Calculated properties

Compound, Symmetry, Method, Lowest q = 0 optical phonon frequency ν_opt (minus sign if imaginary) [cm⁻¹]
TaSTe, F-43m, DFT-PBEsol, 71.58